NbSe (space group Fm-3m), no spin
functional: DFT (r2SCAN)
volume: 18.7 Å³ per atom

BaSrLuBiO6 (space group Pc)
functional: r²SCAN+rVV10
energy of formation: -2.74 eV per atom

Zr2TcIn (space group Fm-3m)
functional: DFT (r2SCAN)
energy of formation: -0.30 eV per atom

HfTiAs (114) surface (space group I4/mmm)
functional: DFT (r2SCAN)
surface energy: 1.96 J/m²

NaTiBO4 (space group I-4)
functional: hybrid DFT (HSE06)
calculated least direct gap: 5.98 eV

perovskite ScCrO3
functional: DFT (r2SCAN)
energy of formation: -3.13 eV per atom

Y3Ag2Zn9 (space group Immm)
functional: r²SCAN+rVV10
net moment: 0.00 μB per atom

InAl2N3 (010) surface (space group Cmc21)
functional: DFT (LDA)
surface energy: 2.11 J/m²

Sc2Ni3IrSi4 (space group P4mm)
functional: DFT (r2SCAN)
bulk modulus: 165 GPa

As16S17 (space group P1)
functional: r²SCAN+rVV10
net moment: 0.00 μB per atom

WMo2 (space group Fmmm)
functional: DFT (r2SCAN)
volume: 15.7 Å³ per atom

GaAlBi2 (space group I-42d), (100) surface
functional: r²SCAN+rVV10
surface energy: 0.67 J/m²

LaHfN2 (10-14) surface (space group R-3m), sites: 1
functional: RPA, on RPBE's structures
adsorption energy of F in the RPA: -2.42 eV

Sc2Ge (210) surface (space group Pnma)
functional: DFT (r2SCAN)
remark: on (210), with the saddle 0.68 eV below the gas
barrier to splitting gaseous NH3 in r2SCAN: 0.00 eV

HfS3 (space group P21/m)
functional: r²SCAN+rVV10
density: 5.58 g/cm³
energy above competing phases: -39 meV/atom
cohesive energy: 5.37 eV/atom
measured: density = 5.7 g/cm³

Mg3Ni2Si2 (space group Pbcm)
functional: DFT (r2SCAN)
energy of the cheapest swap of two unlike atoms: 1.74 eV

CrSi15N32 (space group R-3)
functional: DFT (r2SCAN)
shear modulus: 347 GPa
Young's modulus: 780 GPa

Ca8Mn3N8 (space group C2/m)
functional: DFT (r2SCAN)
bulk modulus: 79 GPa

delafossite LuAgO2 (space group R-3m)
functional: hybrid DFT (HSE06)
calculated band gap: 3.51 eV

double perovskite Ba2MgUO6
functional: hybrid DFT (HSE06)
calculated least direct gap: 3.95 eV
calculated band gap with spin-orbit coupling: 3.63 eV

Zr7Ta8CrC16 (space group P-1)
functional: DFT-PBEsol
largest atomic moment: 1.83 μB
magnetisation: 0.00 T
size of the spin polarisation at Fermi level: 0.00 %
lead of parallel spins over the best other order: -11 meV per magnetic atom

Sc5Sb2 (space group Cmcm)
functional: r²SCAN+rVV10, with faces that a learned potential relaxed and DFT didn't
formation energy of a 5 nm particle, from slabs that a learned potential relaxed and DFT didn't: -0.532 eV per atom

La24ScGa7O48 (space group Cm)
functional: r²SCANh
net moment: 0.00 μB per atom

AgMgGaSe3 (010) surface (space group Cm)
functional: r²SCAN+rVV10
surface energy: 0.45 J/m²